Simulation summary

According to HSE06-D3(BJ)//r2SCAN+rVV10, the etch step (*NH)SiF2(CH3) + HF(g) + H2O(g) → *NH2 + H2O(g) + SiF3(CH3)(g) (HF breaking the last Si-N back bond, with H2O as the proton's relay) on low-cristobalite SiO2(101) carrying 4.9 single silanol (≡Si–OH) sites per nm² (in-plane cell area of 1.63 nm²) (remark: not checked against measurements) has a co-adsorption energy of both molecules before reaction (negative if bound) of -1.33 eV, a reaction energy (from the separated reactants to the separated products) of -0.43 eV, a reaction energy (from the separated reactants to the separated products, at the best site found) of -0.54 eV, a reaction energy (from the separated reactants to the adsorbed products, before desorption) of -1.25 eV and a desorption energy of both gaseous products of 0.83 eV. According to r2SCAN+rVV10, the band of the antisymmetric Zr-O stretch of O bonded to Hf and two Zr (mixed with the skeletal bend at Hf bonded to three Cl and three O; one mode per cell) at the reacting site after the step O-H* + HfCl4 → O-HfCl3* + HCl on hydroxyl-covered monoclinic ZrO2(001) with 7.5 bridged OH groups per nm² (simulation cell of 1.1 nm²) (remark: not checked against measurements; the product may have lower forms; less sure, as it couples to atoms that were held) has an infrared intensity (per cell, field normal to the surface) of 11 km/mol. According to r2SCAN+rVV10, an O atom (bonded to H and C, and to Hf of the surface; donating an H bond to O) of intact adsorbed EtOH on fluorinated monoclinic HfO2(001), with 7.6 bridging F per nm² (coverage 0.95 per nm²) (remark: one of several forms of this termination; the surface is metastable, as it has a lower form) has a bond length O-H of 0.98 Å, a bond length O-C of 1.45 Å, a bond length O-Hf (to the surface) of 2.23 Å, a hydrogen-bond length from H to its acceptor (donated to O) of 1.92 Å and a height above the adsorbate-free surface's top heavy atom of 0.9 Å. At the LAK on r2SCAN geometries level, Sb-doped CdTe (F-43m, 4.5×10²⁰ cm⁻³, 3.12% of Te sites substituted) (periodic dopant array, charge state q = 0, cell fixed to the undoped r2SCAN+rVV10 lattice, no SOC) (remark: not checked against measurements; the mass is rough, as the band is strongly mixed) shows a band velocity relative to the undoped band's (corrected for the array's band folding, at the Fermi surface) of 0.98. At the B3LYP-D4/C-PCM level, the intermediate in the aqueous cleavage of the In-As bond of In(OH)2(H2O)-AsH2 (a cluster model of InAs) by water (6 further explicit waters, in pure water, hydrolysis; at this point: with the bond whole and no new group other than water on the metal) shows a In-As distance (bond to the leaving group) of 2.807 Å. According to r²SCAN, an extra N atom in amorphous W36Si14N50 (in one cell, at the most stable site, with nearby atoms Si 1.69, Si 1.74, W 2.15, W 2.30 Å away) (remark: a learned potential made the glass) has a Bader charge of N of -1.97 e, a rough partial volume of N of 4.6 Å³, a change in the cell's magnetic moment on adding N of -0.64 μB and a largest displacement of a host atom (one of N) of 1.23 Å. According to r²SCAN, an O atom (bonded to 2 In and 1 Ga; to 2 In, 1 Ga and 1 Zn without the defect; 2.80 Å from the defect) at interstitial H (charge -1; as a hydroxyl; nearest metals Zn at 2.5 Å, Ga at 2.7 Å, Zn at 2.7 Å, In at 2.9 Å and In at 2.9 Å) in amorphous In-Ga-Zn-O (In:Ga:Zn = 2:1:3) (remark: such values missed their lab check; a learned potential made the glass; it may ionize in a larger cell; metals trap two of the electrons, and in HSE06 such forms are almost never as stable as charge +1; includes a lasting rearrangement of the glass) has a quadrupole coupling C_Q of ¹⁷O of 5.03 MHz and a field-gradient asymmetry η of 0.06. According to PBEsol, P substituting for Al at the coincidence interface of RuAl(110) with Ti(0001) (one solute atom per 1.26 nm², matched at 10:18 surface cells, rotated by 5.3°, Ti strained by -2.2% and -4.2%) (remark: the same calculation in r2SCAN missed its lab check; an idealized interface, with no sites tried inside the Ti; the conductor would break within itself first) has a Rice-Wang change in the work of separation per solute atom (negative if embrittling) (solute on the RuAl fracture surface) of -0.42 eV. At the PBEsol level, randomly distributed S_Mo substitutional defects in molybdenum in #229 (6.0 defects per 100 lattice sites) shows a root-mean-square displacement of the atoms from their lattice sites of 0.09 Å and a largest principal strain against the perfect crystal at equal volume (in any cell, uncertain by up to 2 points) of 0.4 %. At the r2SCAN on HSE06 geometries level, S substituting for As neighboring N substituting for As in gallium arsenide (charge 0, spin 1/2, about Cs symmetry, nucleus: Ga with 4 As at 2.45 to 2.47 Å, 7.57 Å from the atom with the most spin) (remark: this charge is never the stable one; probably depends on the cell's size) shows a net spin on the atom (in its Voronoi cell) of 0.013 electrons. According to r2SCAN+rVV10, PH3/Si(111)-(2×2) adatom/rest-atom reconstruction (bare) (molecularly adsorbed at 0.65 per nm²) (remark: the gap nearly closes, so it's sensitive to the cell and method; some Bader basins are ill defined) has a net Bader charge on the adsorbate of 0.02 e. According to rev-vdW-DF2, HfNBr3 on Hf/N-terminated HfN(100) has a net Bader charge on the adsorbate of -1.42 e, a work function change on adsorption (one adsorbate per 1.03 nm²) of 1.19 eV and a highest harmonic wavenumber of the adsorbate of 750 cm-1. According to r2SCAN ΔSCF on r2SCAN+rVV10 geometries, a C atom (in C2H3O2; bonded to 3 H and C) of reacted acetic acid (split into C2H3O2 (on Zn) and H (on O)) on hydroxylated wurtzite-phase ZnO(10-10) carrying 3.0 terminal and 3.0 bridging OH with 3.0 co-adsorbed H2O per nm² (at a coverage of 0.75/nm²) (remark: not checked against measurements; other products may be lower) has a core-level C 1s binding-energy shift (relative to C bonded to 3 H and C in gaseous AcOH) of -1.41 eV, an initial-state part of the C 1s shift (relative to C bonded to 3 H and C in gaseous AcOH) of -0.15 eV and a final-state (screening) part of the C 1s shift (relative to C bonded to 3 H and C in gaseous AcOH) of -1.26 eV. According to HSE06 on r2SCAN geometries, an O atom (neighbours Zn at 1.99 Å (which has 4 O), Zn at 2.09 Å (4 O), In at 2.10 Å (5 O), In at 2.25 Å (6 O); 1.68 Å from the defect) at an O vacancy (charge +2; the missing O was bonded to 2 In and 2 Zn; nearest metals Zn at 1.9 Å, In at 1.9 Å, Zn at 2.0 Å, In at 2.5 Å and Zn at 3.0 Å) in amorphous In-Zn-O with In:Zn = 1:2 (remark: such values missed their lab check; a learned potential made the glass) has a quadrupole coupling C_Q of ¹⁷O of -3.05 MHz and a field-gradient asymmetry η of 0.15. At the r2SCAN+rVV10 level, Au/Al(111) (single adatom, B step, triangular microfacet) shows a distance to the nearest Al atom (at the step's foot) of 2.48 Å and a magnitude of its Hirshfeld spin moment (at the step's foot) of 0.00 μB. According to r2SCAN+rVV10, a shorted capacitor of wurtzite Al0.67Sc0.33N (0001) on Pt(111) and under W-ended WN(0001) (8 cation planes thick, ordered alloy with zigzag chains of the rarer cation, fcc Pt and NiAs-type WN strained to fit the film, abrupt single-domain model, polarized away from the top interface, planes counted from the interface that the polarization points away from) (remark: not checked against measurements) has an out-of-plane polar cation-anion offset in cation plane 1 of 0.60 Å, an out-of-plane polar cation-anion offset in cation plane 2 of 0.53 Å, an out-of-plane polar cation-anion offset in cation plane 3 of 0.54 Å, an out-of-plane polar cation-anion offset in cation plane 4 of 0.55 Å, an out-of-plane polar cation-anion offset in cation plane 5 of 0.55 Å and an out-of-plane polar cation-anion offset in cation plane 6 of 0.54 Å. According to r2SCAN+rVV10, zinc and molybdenum co-doped tetragonal-phase ZrO2 (P42/nmc), at 6.25% and 6.25% of cation sites, respectively (zero stress, one Zr28Zn2Mo2O64 special quasirandom structure (SQS)) (remark: this method missed its lab check; the tetragonal cell is distorted, and is tetragonal only on average) has an energy relative to the polar Pca21 phase of -4.4 meV per formula unit. At the rev-vdW-DF2 level, Al(C2H5)F2* → Al(C2H5)F* + F* on D0₂₃-ZrAl3(110), Al-terminated (remark: this method missed its lab check) shows an activation barrier from the adsorbed reactant of 0.45 eV and an energy of the transition state relative to the gas-phase reactant of -1.62 eV. According to HSE06-D3(BJ)//r2SCAN+rVV10, the reaction O-H* + (O)2InMe* → (O)3In* + CH4 (later ligand exchange; following O-H* + InMe3 → O-InMe2* + CH4 and then O-H* + O-InMe2* → (O)2InMe* + CH4; the grafted In is bonded to two O and one OH of the surface) on hydroxylated α-Al2O3(0001) slab carrying 15.3 bridging OH groups per square nanometre (simulation cell of area 1.37 nm²) (remark: r2SCAN+rVV10 missed its lab check on barriers) has an activation barrier (from the start of the path) of 2.15 eV and a reverse barrier (from the adsorbed products) of 0.90 eV. At the r2SCAN+rVV10//rev-vdW-DF2 level, the reaction Cu(hfac)(cod)* → Cu(cod)* + hfac* on Al-terminated θ-CuAl2(001) precovered with 3.8 C2H5 per nm² (1.83 nm² cell, cod: 1,5-cyclooctadiene, hfac: hexafluoroacetylacetonate) (remark: the same calculation in rev-vdW-DF2 missed its lab check on clean surfaces' barriers; the layer rearranges into a higher form than its reference, and a lower one may exist) shows an energy of the transition state relative to the gas-phase reactant of -2.73 eV. According to r2SCAN+rVV10, the system of one Si atom and a single unsupported 1H-WS2 sheet without defects (at its landing spot on the sheet) (remark: within the noise) has a harmonic wavenumber of the guest with the sheet held still (2nd highest mode) of 72 cm-1 and a harmonic wavenumber of the guest with the sheet held still (3rd highest mode) of 67 cm-1. At the harmonic transition-state theory on optB88-vdW//rev-vdW-DF2 level, H loss from SiH2Cl2* to give SiHCl2* and H* on the Si-terminated (10-12) facet of NbSi2 already carrying 5.2 I adatoms per nm² (A = 1.53 nm²) (remark: the same calculation in rev-vdW-DF2 missed its lab check on clean surfaces' barriers; the layer rearranges into a higher form than its reference, and a lower one may exist; the barrier may be far too high, as the top wasn't joined to the reactant; any barrier to entering the layer is left out; no saddle, as the path falls straight to the products) shows a log10 of the reaction probability per collision from the gas (300 °C, if the layer doesn't block it) of -3.4. At the LAK on r2SCAN geometries level, a Zn atom (neighbours O at 1.95, 1.96 and 1.97 Å; nearest metal Ga at 2.68 Å; 4.86 Å from the defect) at an O vacancy holding one H (charge 0; as H on metal; the missing O was bonded to 1 Ga and 2 Zn; nearest metals Zn at 1.8 Å, Zn at 2.1 Å, Zn at 2.7 Å, Ga at 2.7 Å and Zn at 2.8 Å) in amorphous Ga-Zn oxide (Ga:Zn = 1:5) (remark: not checked against measurements; a learned potential made the glass; the isotropic part lacks core polarization; this form is never the stable one in HSE06) shows an isotropic ⁶⁷Zn hyperfine coupling of 263 MHz, a principal ⁶⁷Zn hyperfine value (smallest in size) of 252 MHz, a principal ⁶⁷Zn hyperfine value (middle in size) of 253 MHz and a principal ⁶⁷Zn hyperfine value (largest in size) of 284 MHz. At the r2SCAN on r2SCAN+rVV10 geometries level, a surface Ta atom (bonded to H and 5 N; 0.7 Å below the adsorbate-free surface's top heavy atom) beside intact adsorbed SiHMe3 on adsorbate-free cubic-phase TaN(100) with structural distortion (at a coverage of 0.65/nm²) (remark: the thin slab distorts; the surface is metastable, as it has a lower form; at best metastable, as a reacted form is lower) shows a Bader charge of Ta (ground state) of 1.81 e and a Bader charge of Ta (with the core hole, counting its charge) of 1.31 e. At the r²SCAN level, an O atom (bonded to 2 Ga and 1 Zn; 3.38 Å from the defect) at an O vacancy holding one H (charge +1; as H on metal; the missing O was bonded to 2 Ga and 1 Zn; nearest metals Ga at 1.7 Å, Zn at 1.8 Å, Ga at 3.0 Å, Zn at 3.3 Å and Ga at 3.5 Å) in amorphous Ga-Zn-O with Ga:Zn = 2:1 (remark: not checked against measurements; a learned potential made the glass; without the cell's charged background, about 0.2 eV higher per unit of positive charge; with the core hole its sign may differ) shows an initial-state O 1s binding-energy shift (relative to its element's mean in the defect-free film) of -0.60 eV and an initial-state O 1s binding-energy shift (relative to the same atom without the defect) of -0.15 eV. According to r2SCAN+rVV10, the band of the W-O stretch of O bonded to Ga and W (mixed with the Ga-O stretch of O bonded to Ga and W; one mode per cell) at the reacting site after the step O-H* + WF6 → O-WF5* + HF on amorphous InGaZnO4 with 6.9 OH/nm² (simulation cell of 1.2 nm²) (remark: one small patch, and a learned potential made the glass; the product may have lower forms) has a mean length of the stretching bonds of 1.797 Å, a Cartesian force constant between the bond's two atoms (along the bond) of 29.9 eV/Å² and a share of the named motion in the band of 70 %. According to r²SCAN, the F-43m phase of AlSb with Ge-for-Sb substitution at 6.25% of the Sb positions (doping level 1.1×10²¹ cm⁻³) (periodic dopant array, charge state q = 0, cell fixed to the undoped r2SCAN+rVV10 lattice, no SOC) (remark: the same calculation in HSE06 missed its lab check) has an optical effective mass of the holes of 0.441 m_e and a unscreened plasma energy of 1.83 eV. According to r²SCAN, Ta substituting for Co at the coincidence interface of Si-terminated CoSi2(111) with Ta-terminated WC-type TaN(0001) (most stable site, one solute atom per 0.86 nm², matched at 7:12 surface cells, rotated by 10.9°, TaN strained by -2.2% and -2.2%) (remark: an idealized interface, with no sites tried inside the TaN) has a shortest Ta-Si distance from the solute of 2.48 Å, a shortest Ta-Ta distance from the solute of 2.83 Å, a shortest Ta-Co distance from the solute of 3.20 Å, a Bader charge of the Ta solute of 0.87 e, a Hirshfeld magnetic moment of the Ta solute of 0.00 μB and a Voronoi volume of the Ta solute of 16.2 Å³. According to CCSD(T)//ωB97X-D3(BJ), the gas-phase dissociative ionization e⁻ + InMe2(OAc) → InMe2 + OAc⁺ (rearranged) + 2 e⁻ (remark: not checked against measurements) has a thermochemical threshold energy at 0 K of 12.36 eV. According to DD-PBE0 on HSE06 geometries, antisite Si on the Hf sublattice neighboring La substituting for Hf in hafnon (hafnium silicate) (charge -2, spin 1/2, about C1 symmetry, nucleus: La with 8 O at 2.29 to 2.46 Å, part of the defect, 3.29 Å from the atom with the most spin) has a net spin on the atom (in its Voronoi cell) of 0.001 electrons. According to HSE06 on r2SCAN geometries, an H atom (neighbours Zn at 1.63 Å (which has 4 O); nearest O at 2.31 and 2.48 Å; H at 1.30 Å) at two interstitial H from a split H2 (charge 0; as one H on metal and a hydroxyl; the metals nearest to either H are Zn at 1.6 Å, Zn at 2.3 Å, Zn at 2.4 Å, Zn at 2.4 Å and Zn at 2.6 Å) in amorphous In-Zn-O with In:Zn = 1:3 (remark: such values missed their lab check, which had only other elements; a learned potential made the glass) has a quadrupole coupling C_Q of ²H of 0.055 MHz and a field-gradient asymmetry η of 0.56. According to HSE06, interstitial O near the interface of HfO2/SiO2 on Si(001) (0.8 Å into the Si from interface 1, the upper (001) face of Si against SiO2, bonded to 2 Si at charge 0, bonded to 2 Si at charge -2) (remark: one site in one model; one charge is only metastable; the defect moves or rebonds away from this site; not converged with the cell's size; its depth differs with its charge; this method missed its lab check; includes rebonding) has a mass-weighted displacement ΔQ between the charge states (-1/-2) of 22.6 amu^½ Å.